According to r2SCAN, from the optical spectrum, Tb2InGe2 (space group P4/mbm) has a plasma energy of the free electrons of 3.60 eV.

At the DFT-r2SCAN level, Y2InS (space group P63/mmc) shows a bulk modulus of 72 GPa.

At the DFT-r2SCAN level, the (10-10) face of Zr5ZnSn3 (space group P63/mcm) shows a surface energy of 1.44 J/m².

According to HSE06, on the structure from r2SCANh, of the electrons alone, at long wavelengths, ordered InAs0.25P0.75 (space group Amm2) has a refractive index in HSE06 of 3.105 and a birefringence in HSE06 of 0.005.